{"compound": "cubic W3Au5", "space_group": "Im-3m", "method": "DFT (PBE)", "remark": "doubtful: the cell and its end members may not have kept one structure", "mixing enthalpy (reference states: W and Au, both in space group Im-3m) [meV/atom]": 714.9}